Within LAK on r2SCAN geometries, an O atom (bonded to 3 In and 1 Zn; 2.83 Å from the defect) at an O vacancy (charge 0; the missing O was bonded to 2 In and 2 Zn; nearest metals In at 1.4 Å, Zn at 1.7 Å, In at 2.6 Å, Zn at 2.7 Å and Zn at 3.0 Å) in non-crystalline In-Zn oxide of metal composition In:Zn = 1:1 (remark: such values missed their lab check; a learned potential made the glass; it may ionize in a larger cell) is found to have a nuclear quadrupole coupling constant C_Q of ¹⁷O of -3.30 MHz. The etch step *NH + HCl(g) → Cl (on 1 Si) + *NH-H (HCl splitting its H-Cl bond; once the site has reacted with 1 HCl) on adsorbate-free β-Si3N4(10-10) (1.32 nm² cell) was studied in r2SCAN+rVV10, where its calculated band gap of the thin slab before the reaction step, including surface states equals 2.07 eV. The complex formed by Ca replacing Al and Zn replacing Al in sapphire (Al2O3) (in its lowest form at each charge) was studied in DFT (r2SCAN) (remark: not checked against measurements), where its E(-/0) - E_VBM equals 0.09 eV, its pressure derivative of the (0/-1) level position above the valence-band maximum equals -11 meV/GPa and its pressure coefficient of E_C − ε(0/-1) equals 61 meV/GPa. Within rev-vdW-DF2, the band of the Si-H stretch of SiH2 bonded to three Ir (the higher in wavenumber of 2 such; one mode per cell) at the reacting site before the step SiH3* → SiH2* + H* (earlier: SiH4 dissociates at its bond to H) on clean Ir(111) surface (1.0 nm² cell) (remark: not checked against measurements; one H had left the Si atom beforehand, which the equation doesn't show) is found to have an infrared intensity per cell for polarization perpendicular to the surface of 17 km/mol.